{"compound": "tetragonal Ga3Al2P2Sb3", "space_group": "I-4m2, no. 119", "method": "PBEsol", "Debye temperature derived from elastic moduli [K]": 315.2}
{"compound": "tetragonal ordered Si0.5Sn0.5", "space_group": "P-4m2, no. 115", "method": "r2SCAN", "Debye temperature derived from elastic moduli [K]": 325.9}
{"compound": "W2Ru5Ir", "space_group": "Amm2", "method": "r2SCAN", "Debye temperature derived from elastic moduli [K]": 485.3}